| formula | space group | theory | result |
|---|---|---|---|
| rhombohedral Y8BSe3S4 | No. 166 | r2SCAN | L* 64; color coordinate a* 5; CIELAB b* 26; C*_ab 27 |
| La2TiIr3Si4 | P-4m2 | r2SCAN | La 5d PDOS at E_F (states/eV/La atom) 0.68; La 4f PDOS at E_F (states/eV/La atom) 0.12; Ti 3d PDOS at E_F (states/eV/Ti atom) 1.25; Ir 5d PDOS at E_F (states/eV/Ir atom) 0.56; Si 3p PDOS at E_F (states/eV/Si atom) 0.40 |
| tetragonal Mo4Rh5Zn | No. 123 | r2SCAN | enthalpy of formation -0.24 eV per atom |
| tetragonal MnNi9Zn2 | No. 123 | r2SCAN | plasma frequency 4.94 eV; rms electron group velocity at E_F 3.91 ×10⁵ m/s; product of resistivity and mean free path 9.25 ×10⁻¹⁶ Ω m²; ħω_p,min 4.74 eV; largest intraband plasma frequency 5.04 eV; resistivity–mean free path product along the best axis 8.70 ×10⁻¹⁶ Ω m² |